DFT results

Formula; Symmetry; Case; Theory; Remark; Surface energy [J/m²]
BaPtBi; F-43m; (210) surface; r2SCAN+rVV10; perhaps lowered by a distortion; 0.32
Ca4MgNi; F-43m; (111) surface, no spin; DFT-r2SCAN; -; 0.60
Mn2Rh3AgIn2 (001) surface; Pmmn; -; DFT-r2SCAN; -; 0.89
SrRu3O6 (131) surface; C2/m; -; DFT-r2SCAN; -; 1.00
TaW2 (21-30) surface; P-3m1; -; DFT-r2SCAN; -; 3.50
Zr3TaN4 (100) surface; Pm-3m; -; DFT-PBEsol; -; 1.61
SiSF2 (011) surface; Amm2; -; r2SCAN+rVV10; -; 0.15
Pt7IrO15F (01-12) surface; R3; -; DFT-r2SCAN; -; 1.57
La2BeB7 (011) surface; Pnma; -; r2SCAN+rVV10; -; 2.05
β-tetraphosphorus trisulfide diiodide (120) surface; -; -; r2SCAN+rVV10; -; 0.18
CsPd2Rh2O8 (001) surface; Cmcm; -; DFT-r2SCAN; -; 0.22
YZr3N4; Pm-3m; (310) surface; DFT (LDA); -; 2.11
RaBaGaTaO6; F-43m; (111) surface; DFT-r2SCAN; may be polar; 1.92
L12 Pt3Al (221) surface; -; -; DFT-r2SCAN; -; 1.97
K2W3S4 (110) surface; Pm-3m; -; DFT-r2SCAN; -; 0.34
Zn8Se7S (110) surface; F-43m; -; DFT-r2SCAN; -; 0.43
Ba3Y2MoO9; Immm; (101) surface; DFT-r2SCAN; -; 1.03
InGa15As16 (10-10) surface; P3m1; -; DFT-r2SCAN; -; 0.59
AlB2; P6/mmm; (0001) surface; DFT-PBEsol; -; 1.33
CsWS3 (101) surface; Immm; -; r2SCAN+rVV10; -; 0.16
SbAsS3; Pnma; (101) surface; r2SCAN+rVV10; -; 0.25
Zr3P (120) surface; P42/n; -; DFT-r2SCAN; -; 1.87
GeSeS (110) surface; Pc; -; r2SCAN+D4; -; 0.41
FeAu6HgBi4Sb12 (02-21) surface; R-3; -; DFT-r2SCAN; -; 0.49